| formula | symmetry | theory | density of states within about 0.2 eV of the Fermi level [states/eV per atom] |
|---|---|---|---|
| tetragonal Zr4NbC4 | No. 87 | vdW-DF-C09 | 0.473 |
| T′-phase La2CuO4 | - | DFT-LDA | 0.168 |